First-principles data

Calculations on O vacancy with 2 added F atoms near the amorphous Al2O3/amorphous InGaZn4O7 interface (1.9 Å into the amorphous Al2O3 from interface 1) with HISS (remark: one site in one model; the same calculation in HSE06 missed its lab check) yield a Fermi level above the amorphous InGaZn4O7 VBM at which charge states +1 and 0 have equal formation energy of 1.06 eV.